vdW-DF-C09 gives ZrGeSi4N8 [Pm] (remark: doubtful: it includes the strain energy of another functional's geometry) an E$_{mix}$ (ref. GeSi$_{2}$N$_{4}$ and ZrSi$_{2}$N$_{4}$, both Pm) of 21.52 meV/atom.